Computed values

Calculations on SrAlGaB2O7 in #146 with MACE-MPA-0 (machine-learned potential) (remark: doubtful: the cell and its end members may not have kept one structure) yield an enthalpy of mixing ΔH_mix from the R32 end members SrGa2B2O7 and SrAl2B2O7 of -2.665 meV/atom.